Simulation summary

We ran r2SCAN on a randomly substituted solid solution of Ta1.75Ru0.25O5 in #15 and found that its average tantalum–oxygen nearest-neighbour (NN) separation is 2.00 angstrom and its average ruthenium–oxygen nearest-neighbour (NN) separation is 1.96 angstrom.
When a randomly substituted solid solution of Al0.25Ti0.75B2 in #191 is calculated with r2SCAN, the average aluminum–boron nearest-neighbour (NN) separation is 2.37 angstrom and the average titanium–boron nearest-neighbour (NN) separation is 2.38 angstrom.
We ran r2SCAN on a randomly substituted solid solution of Be0.5Mn0.5Se in #216 and found that its average beryllium–selenium nearest-neighbour (NN) separation is 2.28 angstrom and its average manganese–selenium nearest-neighbour (NN) separation is 2.50 angstrom.
When a random alloy of Ta1.476V0.524C in P-3m1 is calculated with r2SCAN, the average tantalum–carbon nearest-neighbour (NN) separation is 2.17 angstrom and the average vanadium–carbon nearest-neighbour (NN) separation is 2.08 angstrom.
We ran r2SCAN on a random alloy of Cu2Zn0.5Fe0.5SnS4 in I-42m and found that its average zinc–sulfur nearest-neighbour (NN) separation is 2.34 angstrom and its average iron–sulfur nearest-neighbour (NN) separation is 2.32 angstrom.
We ran r2SCAN+rVV10 on a randomly substituted solid solution of Pb0.489Mg0.511Se in #225 and found that its average lead–selenium nearest-neighbour (NN) separation is 3.03 angstrom and its average magnesium–selenium nearest-neighbour (NN) separation is 2.82 angstrom.
When a randomly substituted solid solution of Hf0.233Zr0.767S3 in #11 is calculated with r2SCAN+rVV10, the average hafnium–sulfur nearest-neighbour (NN) separation is 2.62 angstrom and the average zirconium–sulfur nearest-neighbour (NN) separation is 2.64 angstrom.
We ran r2SCAN on a randomly substituted solid solution of ZnGeAs1.5P0.5 in #122 and found that its average zinc–arsenic nearest-neighbour (NN) separation is 2.45 angstrom, its average zinc–phosphorus nearest-neighbour (NN) separation is 2.37 angstrom, its average germanium–arsenic nearest-neighbour (NN) separation is 2.43 angstrom and its average germanium–phosphorus nearest-neighbour (NN) separation is 2.36 angstrom.